Simulation summary

Ge2 Mo1 Pt2 Si1 (Pmc21), C_i⁰, 24-atom cell, chemical potentials of the pure elements by hybrid DFT (HSE06) (remark: doubtful: it includes the strain energy of another functional's geometry) -> E_form 2.51 eV
Al1 Co7 (Fm-3m), V_Al⁰, supercell of 32 atoms, under aluminum-rich conditions by DFT (r2SCAN) -> E_form 2.65 eV
Al1 Cu1 Ga4 (I4/mcm), V_Cu⁰, 24-atom cell, chemical potentials of the pure elements by BEEF-vdW (remark: doubtful: it includes the strain energy of another functional's geometry) -> E_form 0.24 eV
Ir2 Mg3 Rh1 Sn3 (P-62m), Rh_i⁰, 27-atom cell, chemical potentials of the pure elements by hybrid DFT (HSE06) (remark: doubtful: it includes the strain energy of another functional's geometry) -> E_form 1.62 eV
Nb4AsP3 (Pc), neutral P vacancy (site 2 of 3), 32-atom cell, from the pure elements by MACE-MPA-0 (machine-learned potential) -> E_form 3.45 eV
Ga2Al3 (R-3m), neutral Al vacancy (next to 9 Al and 3 Ga), 65-atom cell, Al-rich by DFT (LDA) (remark: doubtful: it includes the strain energy of another functional's geometry) -> E_form 0.55 eV
CoAgCu (C2/m), neutral Co vacancy, 36-atom cell, from the pure elements by SevenNet-l3i5 (machine-learned potential) -> E_form 0.80 eV
As2 Ba1 Mg2 (I4/mmm), Li_i⁰, 45-atom cell, chemical potentials of the pure elements by hybrid DFT (HSE06) (remark: doubtful: it includes the strain energy of another functional's geometry) -> E_form 1.32 eV
Ge3 Ir4 Mg1 Sr2 (P-4m2), V_Ge⁰ (5-fold site), 30-atom cell, chemical potentials of the pure elements by MACE-MPA-0 (machine-learned potential) -> E_form 3.47 eV
Nb1 Pd4 (I4/m), V_Pd⁰, supercell of 40 atoms, under niobium-rich conditions by vdW-DF2 (remark: doubtful: it includes the strain energy of another functional's geometry) -> E_form 0.15 eV
titanium monotelluride (P4/nmm), N_i⁰, supercell of 32 atoms, under tellurium-rich conditions by HSE06+D3(BJ) (remark: doubtful: it includes the strain energy of another functional's geometry) -> E_form -1.47 eV
Ba1 Cu2 Ni1 (R3m), V_Cu⁰ (site 2 of 2), 32-atom cell, chemical potentials of the pure elements by DFT (PBEsol) -> E_form 0.94 eV
Ag1 Cu3 P4 Sr2 (P-4m2), V_P⁰ (site 2 of 3), 30-atom cell, chemical potentials of the pure elements by MACE-MPA-0 (machine-learned potential) -> E_form 0.18 eV
Ru3Co5Si8 (R3), neutral Co vacancy (next to 7 Si), 32-atom cell, from the pure elements by DFT (PBEsol) -> E_form 1.44 eV
Hf3Pd4Bi2Sb2 (Fmm2), neutral Sb vacancy, 33-atom cell, from the pure elements by hybrid DFT (HSE06) (remark: doubtful: it includes the strain energy of another functional's geometry) -> E_form 4.50 eV
La1 Mn7 O12 (Im-3), V_O⁰, 40-atom cell, chemical potentials of the pure elements by hybrid DFT (HSE06) (remark: doubtful: it includes the strain energy of another functional's geometry) -> E_form 2.33 eV